compound  space group  functional  total magnetic moment per atom [μB/atom]
WBeO$_{4}$  I4$_{1}$/amd  r2SCAN  0.00
Mo$_{2}$YLiO$_{8}$  P$\bar{1}$  r2SCAN  0.00